First-principles data

At the HISS level, FeMoCo16 (No. 12) (remark: doubtful: it includes the strain energy of another functional's geometry) shows an energy of mixing ΔE_mix (reference states: FeCo8 and MoCo8, both in space group I4/mmm) of -18.74 meV/atom.